DFT results

tetragonal Ca1 Ni2 P2 (No. 139), (111) top surface, current in that plane and perpendicular to [1-10], single crystal with fully diffuse surfaces / r²SCAN + a Boltzmann size-effect model (remark: not checked against measurements; its bulk resistivity comes from a calculation that missed its lab check) / thin-film resistivity at 295 K and 5 nm thickness 18.1 micro-ohm cm / thin-film resistivity at 295 K and 10 nm thickness 14.2 micro-ohm cm / thin-film resistivity at 295 K and 20 nm thickness 12.1 micro-ohm cm
dissociation of adsorbed Si3H8 into adsorbed SiH3SiH2SiH2 and H on the Co/Si-terminated CoSi(100) surface / optB88-vdW//rev-vdW-DF2 (remark: the same calculation in rev-vdW-DF2 missed its lab check; an adsorbate has partly split; it probably has a faster way to split; no saddle was found on the path) / energy barrier of the proposed pathway from the adsorbed reactant 0.22 eV
bare W(110), reaction Mo(PhEt)2 → C16H19Mo* + H* (by C-H scission; Mo(PhEt)2 = bis(ethylbenzene)molybdenum) at a full inhibitor layer of butanal (bound by butanal → C4H7O* + ½ H2; 4.0 per nm²), 1.48 nm² cell / r²SCAN+rVV10 (remark: not checked against measurements) / ETS − E(separated reactants) 1.37 eV / reaction barrier from the adsorbed state 2.18 eV / inhibitor-induced shift in transition-state energy (inhibited minus uninhibited surface, each at its best site) 5.27 eV / E(adsorbed products) − E(separated reactants) 0.35 eV
the intermediate in the aqueous cleavage of the Si-Ge bond of SiF3-GeH3 (a cluster model of SiGe) by water, 3 further explicit waters, in pure water, associative path; at this point: adduct / ωB97M-V/SMD//B3LYP-D4 / Si-Ge WBO (bond to leaving group) 0.87 / intrinsic atomic orbital (IAO) charge on the Si center 1.69 e / IAO partial charge of the leaving germanium atom 0.11 e / Wiberg bond order (WBO) of the new silicon–oxygen bond 0.66
cubic Al3Sc (scandium trialuminide) (No. 221), suspended (111)-oriented film, 1.89 nm in thickness,, 8 atomic layers, with 3.5 N atoms/nm² adsorbed in an ordered layer on the top face / PBEsol on rescaled r²SCAN geometries (remark: not checked against measurements) / E_ads per N atom (vs. ½ N2, negative = exothermic, ZPE excluded) -1.32 eV
a-InGaO (In:Ga = 1:2), metal atom (of those within 4 Å) whose 1s level changes most at interstitial H (charge +1) / LAK ΔSCF on r²SCAN geometries (remark: not checked against measurements; a learned potential made the glass; some sites include a lasting rearrangement of the glass) / intersite spread in the chemical shift of the Ga 2p photoelectron binding energy (1σ, restricted to the 7 sites where that atom is Ga) 0.23 eV
Rh (Fm-3m), F migration by the interstitial mechanism / r²SCAN+rVV10 + harmonic transition-state theory on rescaled r²SCAN geometries and vibrations (remark: not checked against measurements; most of the impurity would be trapped at vacancies, so a measured diffusivity would be lower) / common logarithm of the diffusion constant in m² s⁻¹ at 100 °C -20.7 / common logarithm of the diffusion constant in m² s⁻¹ at 400 °C -14.5 / common logarithm of the diffusion constant in m² s⁻¹ at 800 °C -11.6 / Arrhenius activation energy Ea of diffusion at 400 °C 1.03 eV / log10 of the diffusion pre-exponential factor D0 (m²/s) at 400 °C -6.8
an extra Sn atom in amorphous Si3N4, mean over cells' lowest sites / r²SCAN+rVV10 on r²SCAN geometries (remark: not checked against measurements; a learned potential made the glass; the guest binds to a flaw of the glass in some cells; charge or spin leaves the guest in some cells; an electronic state is unsure; a charge between them is left out, as it didn't stay on the guest; inside a band) / (+2/+4) level relative to the valence band maximum -0.46 eV